Simulation summary

Measurements on unstrained NbCo2 (MgCu2 type, Fd-3m) find a band gap of 0 eV (a metal, no gap). HISS gives NbCo2 (P63/mmc) (-1.5% uniaxial strain along [0001], other dimensions held) a theoretical electronic band gap of 0.00 eV.
r²SCAN gives AgPd2Zn (Fm-3m) (started as I4/mmm) a theoretical density of 10.65 g/cm3, an average distance from each atom to its closest neighbor of 2.694 Å, a lattice parameter a of 6.221 Å and a shortest interatomic distance involving Pd of 2.694 Å.
GGA-PBEsol predicts that Sb7GaP2As6 (Pmm2) has a formation energy of 0.22 eV atom⁻¹.
r²SCAN gives Al5N3PSb (R3m) a theoretical density of 3.605 g/cm3, an average distance from each atom to its closest neighbor of 2.067 Å, a lattice parameter a of 3.171 Å, a c of 52.31 Å and a mean distance between the antimony site and the 4 closest atoms of 3.057 Å.
LDA gives vanadium ditelluride (P-3m1) (remark: doubtful: the cell is unstable against strain in DFT) a VRH shear modulus G of 25.77 GPa, a Young's modulus E in the Hill approximation of 63.46 GPa, a stiffness matrix element C11 of 100.9 GPa, a stiffness matrix element C12 of 16.18 GPa, a stiffness matrix element C13 of 25.22 GPa and a stiffness matrix element C33 of 42.77 GPa.
TM predicts that PbGe3Te4 (Pm-3m) has a formation energy of -0.08 eV atom⁻¹.
GGA-PBEsol predicts that PbHg4S3Se2 (I4mm) has a formation energy of -0.13 eV atom⁻¹.
r²SCAN predicts that Co2Pt7 (P-31m) has a magnetic moment per atom of 0.70 μ_B/atom.
GGA-PBEsol gives strontium molybdate(IV) (Imma) (-0.75% uniaxial strain along [001]) (remark: doubtful) a DOS within ~0.2 eV of EF of 0.383 states/eV per atom.
WC predicts that Rb2Sc2Sb2S (I4/mmm) has a DOS within ~0.2 eV of EF of 0.273 states/eV per atom.
HSE predicts that Fr2NaLiSe2 (P-4m2) (+1.5% uniaxial strain along [100]) has a lowest photon energy hν with α ≥ 10 μm⁻¹ of 3.871 eV, a reflectance (589 nm) of 13.07 %, a refractive index at 589 nm of 2.133, an Im(ñ) at 589 nm of 0.000, a refractive index at 193 nm of 1.700 and an Im(ñ) at 193 nm of 1.499.
HSE gives AlGaSb2O8 (Cm) a theoretical minimum direct energy gap of 3.809 eV.
Experiment gives SrCu2GeS4 (trigonal) a band gap of 2.8 eV. r²SCAN predicts that SrCu2GeS4 (P3221) has a theoretical electronic band gap of 1.54 eV.
SevenNet-l3i5+D3(BJ) (machine-learned potential) predicts that AuFeClBr3 (P1) (remark: doubtful: it relaxed to a cell whose proportions differ from the given one's by over 8%) has a volume of 27.4 Å^3/atom.
optB88-vdW predicts that LiTaTe2 (P63/mmc) has a formation energy of -0.57 eV atom⁻¹.
r²SCAN gives CsSnBiBr6 (P312) a theoretical density of 3.915 g/cm3, an average distance from each atom to its closest neighbor of 2.979 Å, a lattice parameter a of 7.583 Å, a c of 8.005 Å and a mean distance between the bismuth site and the 6 closest atoms of 2.882 Å.
SevenNet-l3i5 (machine-learned potential) predicts that Ti2CoCuAl4 (R-3m) has a stiffness matrix element C44 of 13.59 GPa, an isotropic Poisson ratio (VRH) of 0.411, a longitudinal wave speed cL in a polycrystal of 5.605 km/s, a polycrystalline transverse sound velocity of 2.180 km/s and a Debye temperature derived from elastic moduli of 305.0 K.
WC predicts that Hf2InN (R-3m) (-1% uniaxial strain along [11-20]) has a theoretical electronic band gap of 0.00 eV.
revTPSS gives ScPd2Cd (Fm-3m) a DOS within ~0.2 eV of EF of 0.574 states/eV per atom and an average Fermi velocity of 6.300 10⁵ m/s.
HSE predicts that CoCu3 (Cmcm) (spins parallel) has a theoretical electronic band gap of 0.00 eV.
HSE12 predicts that a two-dimensional crystal of ordered PbSe0.5Te0.5 has an electron affinity χ of 3.22 eV.
r²SCAN gives lithium niobate-type zinc metagermanate a volume of 9.5 Å^3/atom.
HSE06+D3(BJ) gives GeP2O6F2 (P-3) (on the lattice of TiP2O6F2) a theoretical electronic band gap of 6.55 eV.
LDA predicts that ordered In0.5Al0.5As (P3m1) has a formation energy of -0.31 eV atom⁻¹.